Task: estimate the DFT (LDA) result for Sb4SeS3I4 (Pm) (remark: doubtful: it includes the strain energy of another functional's geometry).
Answer: E_mix (ref. SbSeI and SbSI, both Pnma) 1.960 meV per atom

Q: What does PBE+D3 give for Sb4Se3SI4 (Pm, No. 6)?
A: The E_mix (ref. SbSeI and SbSI, both Pnma) is 1.775 meV per atom.